With hybrid DFT (HSE06), we obtain for β-uranium disilicide(11-20) surface (slab thickness = 4.0 Å) a theoretical VBM–CBM gap of 0.00 eV.
Calculations on Sc substituting for Hf in Ba2HfTe4 in P21/m (1 in 4) with MACE-MPA-0 (machine-learned potential) yield a substitution energy of -0.71 eV.
Calculations on NiV2F12 in P-1, No. 2 with r2SCAN+rVV10 yield a cell volume per atom of 11.8 Å³/atom.
Calculations on a neutral Se vacancy in a sheet of PtPdTe3Se (24 atoms per supercell, pure elements as reference) with r2SCAN+rVV10 (remark: doubtful) yield a defect formation energy of 0.71 eV.